Calculated properties

| formula | space group | system | theory | remark | result |
|---|---|---|---|---|---|
| m-zirconia | - | vacancy–gallium defect pair (Va_O–Ga_Zr), charge 0, spin 1/2, on the O site with 3 Zr at a mean 2.09 Å, about C1 symmetry, nucleus: Zr with 7 O at 2.06 to 2.29 Å, 3.4 Å from the atom with the most spin | PBEsol on HSE06 geometries | this charge is never the stable one | spin-up minus spin-down electron count in the atom's Voronoi cell 0.008 electrons |
| aluminum nitride | - | chromium-for-aluminum substitution (Cr_Al), charge 0, spin 3/2, about Cs symmetry, nucleus: Cr with 4 N at 1.95 to 1.98 Å, part of the defect and with the most spin | DD-PBE0 on HSE06 geometries | - | spin-up minus spin-down electron count in the atom's Voronoi cell 2.794 electrons |
| α-quartz silica | P3_221 | hafnium–boron defect pair (Hf_Si–B_Si), charge 0, spin 1/2, about C1 symmetry, nucleus: Hf with 4 O at 1.90 to 2.03 Å, part of the defect, 2.03 Å from the atom with the most spin | r²SCAN on HSE06 geometries | - | spin-up minus spin-down electron count in the atom's Voronoi cell 0.003 electrons |
| magnesium oxide | - | vacancy–titanium defect pair (Va_Mg–Ti_Mg), charge -1, spin 1/2, about Cs symmetry, nucleus: Ti with 6 O at 1.95 to 2.17 Å, part of the defect and with the most spin | r²SCAN on HSE06 geometries | - | spin-up minus spin-down electron count in the atom's Voronoi cell 0.885 electrons |
| 4H-SiC | P63mc | Mg on Si's site next to P on C's site, 4H polytype, charge 0, spin 1/2, on the quasi-cubic site of C and the quasi-cubic site of Si, about Cs symmetry, nucleus: Si with 4 C at 1.87 to 1.91 Å, 1.88 Å from the atom with the most spin | r²SCAN on HSE06 geometries | - | spin-up minus spin-down electron count in the atom's Voronoi cell 0.005 electrons |
| silicon | - | antimony–sulfur defect pair (Sb_Si–S_Si), charge 0, spin 1/2, about C3v symmetry, nucleus: Si with 4 Si at 2.35 to 2.37 Å, 3.75 Å from the atom with the most spin, mean of 6 alike | DD-PBE0 on HSE06 geometries | the cell is far too small for this state | spin-up minus spin-down electron count in the atom's Voronoi cell 0.013 electrons |
| zinc-blende SiGe | - | iridium-for-silicon substitution (Ir_Si), an ordered alloy, charge 0, spin 1/2, about C3v symmetry, nucleus: Ge with 1 Ir at 2.39 Å and 3 Si at 2.39 Å, 2.39 Å from the atom with the most spin | r²SCAN on HSE06 geometries | - | spin-up minus spin-down electron count in the atom's Voronoi cell 0.159 electrons |
| monoclinic hafnium oxide | - | copper–barium defect pair (Cu_i–Ba_Hf), charge 0, spin 1/2, about C1 symmetry, nucleus: Cu with 4 O at 1.90 to 1.93 Å and 2 Hf at 2.55 to 2.56 Å, part of the defect and with the most spin | HSE06 | - | spin-up minus spin-down electron count in the atom's Voronoi cell 0.631 electrons; atomic s spin population ρs (PAW sphere) -0.001 electrons; integrated p spin density inside the atomic PAW sphere -0.006 electrons; d-projected spin magnetization within the atom's PAW sphere 0.653 electrons |
| hexagonal La2O3 | P-3m1 | N on O's site next to Sr on La's site, charge +3, spin 1/2, on the O site with 4 La at a mean 2.39 Å, about C1 symmetry, nucleus: La with 6 O at 2.36 to 2.60 Å and 1 N at 2.68 Å, 2.68 Å from the atom with the most spin, mean of 2 alike | DD-PBE0 on HSE06 geometries | - | spin-up minus spin-down electron count in the atom's Voronoi cell 0.002 electrons |
| HfZrO4 | Pc | La on Zr's site next to Ta on Hf's site, polar orthorhombic phase, Hf and Zr in alternate (001) planes, charge -1, spin 1/2, about C1 symmetry, nucleus: La with 8 O at 2.25 to 2.93 Å, part of the defect, 3.74 Å from the atom with the most spin | PBEsol on HSE06 geometries | - | spin-up minus spin-down electron count in the atom's Voronoi cell 0.002 electrons |
| gallium nitride | - | rhenium-for-gallium substitution (Re_Ga), charge +3, spin 1/2, about Cs symmetry, nucleus: Re with 4 N at 1.86 to 1.88 Å, part of the defect and with the most spin | DD-PBE0 on HSE06 geometries | - | spin-up minus spin-down electron count in the atom's Voronoi cell 0.635 electrons |
| HfSiO4 | I41/amd | F on O's site next to La on Hf's site, charge -1, spin 1/2, about Cs symmetry, nucleus: Si with 3 O at 1.64 to 1.65 Å and 1 F at 1.85 Å, with the most spin | HSE06 | this charge is never the stable one | spin-up minus spin-down electron count in the atom's Voronoi cell 0.410 electrons; atomic s spin population ρs (PAW sphere) 0.067 electrons; integrated p spin density inside the atomic PAW sphere 0.103 electrons; d-projected spin magnetization within the atom's PAW sphere 0.037 electrons |